Computed values

At the an independent-particle absorption spectrum (r²SCAN, shifted to G0W0's gap) level, Mg6NbO8 (space group Pmma) (gap: G0W0, wavelength: 589, thickness: 500) shows a calculated energy of the absorption threshold above the fundamental gap of 0.29 eV, an index of refraction n for 589 nm light of 1.89 and a 589 nm birefringence of 0.272. According to r²SCAN, for the best-conducting or the mean polarisation, NpB4 (neptunium tetraboride) (space group P4/mbm) (wavelength: 350, thickness: 10) (remark: above a zero of ε1 at 0.33 eV that is too damped to count) has a ħω_p of the lowest plasmon (most conductive polarisation or polarisation average) of 18.28 eV. At the r²SCAN+rVV10 level, Sr2CuSi (space group R3m) shows a modulus of elasticity in shear of 13 GPa and a tensile modulus of 33 GPa. According to DFT-r2SCAN, the (10-10) surface plane of LiSrPO4 (lithium strontium phosphate) (space group P63) has a surface energy σ of 0.80 J m-2. According to r²SCAN+rVV10, MgSn4Sb (space group P6/mmm) has an atomic volume of 26.4 A^3/atom. At the r²SCAN+rVV10 level, PbSnS2 (space group Pmn21) shows a ρ of 6.38 g/cm3 and a cohesive energy of 3.77 eV atom⁻¹. When PbSnS2 (teallite, Pnma) is measured, the density is 6.501 g/cm³. According to DFT-r2SCAN, the (10-10) surface plane of PdHg (space group P63/mmc) has a WF of 4.64 eV. According to DFT-r2SCAN, PbTi2GeW2O12 (space group Pc) has a decomposition energy (negative if stable) of 33 meV per atom. At the r²SCAN+rVV10 level, KSi3As3 (space group Cmc21) shows a magnetic moment of 0.00 Bohr magnetons per atom. According to Boltzmann equation in the hybrid HSE06, FePtSb6 (space group C2/m) (temperature: 300, grain: 50) has an average phonon broadening relative to mode frequency at room temperature from the BTE with the HSE06 hybrid functional of 0.31 % and a HSE06 BTE fraction of phonon thermal conductivity arising from intermode tunneling at room temperature of 0.49 %. According to DFT-PBEsol, the (211) surface plane of BeAl3 (space group Pm-3m) has a WF of 4.20 eV. At the r²SCAN+U level, Bi2Ti2O7 (bismuth pyrotitanate) (space group P212121) shows an atomic volume of 13.0 A^3/atom. According to DFT-r2SCAN, Tb2ReC2 (space group Pnma) has a ρ(300 K) of 54.7 micro-ohm cm. At the DFT-r2SCAN level, Ti3NbN4 (space group P63/mmc) shows a magnetic moment of 0.00 Bohr magnetons per atom. According to r²SCAN+U, orthorhombic lutetium chromite (temperature: 300) has a four-phonon contribution to the total scattering rate of heat-carrying phonons at room temperature (BTE, r2SCAN+U) of 10.8 % and a mean free path at which the normalized cumulative κ_ph reaches 0.5 at room temperature in r²SCAN+U BTE calculations of 87.7 nm. According to r²SCAN+rVV10, CuAuSiSe3 (space group Cc) has a modulus of elasticity in shear of 23 GPa and a tensile modulus of 57 GPa.